Computed values

Task: estimate the rev-vdW-DF2 result for the reaction Ti(CH3)2Cp2* → Ti(CH3)2(Cp)* + (Cp)* on Si-terminated C54-TiSi2(111) precovered with 13.2 H per nm² (1.82 nm² cell) (remark: the layer has a lower arrangement that the search missed; the surface itself rearranges; counts from the reactant's rearranged layer; the top may be too high, as its layer is in a higher form than the reactant's; the search may have missed a lower arrangement of the layer; may include a further rebuilding of the surface; a lower path may have been missed).
Answer: Ti-C separation at the saddle point for the dissociating bond 3.19 Å, magnitude of the imaginary vibrational wavenumber at the saddle point, slab kept rigid 38 cm-1, Q_ads^TS (Bader, net) -0.09 e and ZPE difference between transition state and initial state -0.08 eV

Task: estimate the rev-vdW-DF2 result for the reaction Ti(C2H5)CpCl2* → TiCpCl2* + C2H5* on Al-terminated γ-TiAl(110) (remark: the program warned about an electronic state).
Answer: Ti-C separation at the saddle point for the dissociating bond 3.89 Å, magnitude of the imaginary vibrational wavenumber at the saddle point, slab kept rigid 118 cm-1, Q_ads^TS (Bader, net) -1.98 e and ZPE difference between transition state and initial state -0.05 eV